| crystal | case | theory | remark | standard Gibbs energy change at 25 °C [kJ mol⁻¹] |
|---|---|---|---|---|
| aqueous conversion of [Zn(NH2OH)(OH)(H2O)4]⁺ (octahedral, singlet, ligand bound by 1 amine N, protonated at O on N) to [Zn(NH2OH)(OH)(H2O)3]⁺ (trigonal bipyramidal, singlet, ligand bound by 1 amine N, protonated at O on N) | balanced by liquid water; ligand, in any protonation state: hydroxylamine | r²SCAN-D4/SMD//B3LYP-D4 with no outer waters | not checked against measurements | 9.5 |
| the aqueous conversion of [Zr(HPO4)(OH)3(H2O)2]⁻ (distorted octahedral, singlet, ligand bound by 1 phosphoryl O, protonated at phosphoryl O) to [Zr(HPO4)(OH)3(H2O)]⁻ (octahedral, singlet, ligand bound by 2 phosphoryl O, protonated at phosphoryl O) | balanced by liquid water; ligand, in any protonation state: phosphate | ωB97M-V/SMD//B3LYP-D4 with no outer waters | not checked against measurements | 0.0 |
| aqueous conversion of [Ti(C2H7O7P2)(OH)(H2O)3]²⁺ (octahedral, singlet, ligand bound by 2 phosphoryl O, protonated at alcohol O and phosphoryl O ×3) to [Ti(C2H8O7P2)(OH)2(H2O)3]²⁺ (octahedral, singlet, ligand bound by 1 phosphoryl O, protonated at alcohol O and phosphoryl O ×4) | balanced by liquid water; ligand, in any protonation state: 1-hydroxyethane-1,1-diphosphonate | LC-ωPBE-D3(BJ)/SMD//B3LYP-D4 with no outer waters | not checked against measurements | 26.0 |
| aqueous conversion of [Ce(SO4)(H2O)7]⁺ (dodecahedral, doublet, ligand bound by 1 sulfuryl O) to [Ce(SO4)(H2O)7]⁺ (capped square antiprismatic, doublet, ligand bound by 2 sulfuryl O) | ligand, in any protonation state: sulfate | PBE0-D3(BJ)/SMD//B3LYP-D4 with no outer waters | not checked against measurements | 8.7 |
| aqueous conversion of [Ca(SO4)(H2O)5] (distorted pentagonal bipyramidal, singlet, ligand bound by 2 sulfuryl O) to [Ca(SO4)(H2O)6] (capped trigonal prismatic, singlet, ligand bound by 1 sulfuryl O) | balanced by liquid water; ligand, in any protonation state: sulfate | LC-ωPBE-D3(BJ)/SMD//B3LYP-D4 with no outer waters | not checked against measurements | 10.5 |
| aqueous conversion of [WO3(C6H4O2)(H2O)]²⁻ (distorted octahedral, singlet, ligand bound by 2 phenolic O) to [WO3(C6H4O2)]²⁻ (trigonal bipyramidal, singlet, ligand bound by 2 phenolic O) | balanced by liquid water; ligand, in any protonation state: catecholate | PBE0-D3(BJ)/SMD//B3LYP-D4 with no outer waters | not checked against measurements | -13.8 |
| aqueous conversion of [MoO3Cl]⁻ (tetrahedral, singlet) to [MoO2Cl(OH)2(H2O)]⁻ (octahedral, singlet) | balancing H2O in the liquid state | PBE0-D3(BJ)/SMD//B3LYP-D4 with no outer waters | not checked against measurements | 34.6 |
| the aqueous conversion of [Cu(C4H5NO4)(H2O)]⁻ (T-shaped, singlet, ligand bound by 1 amine N and 1 carboxyl O) to [Cu(C4H5NO4)(H2O)2]⁻ (seesaw, singlet, ligand bound by 1 amine N and 1 carboxyl O) | balanced by liquid water; ligand, in any protonation state: L-aspartate | ωB97M-V/SMD//B3LYP-D4 with no outer waters | not checked against measurements | 4.7 |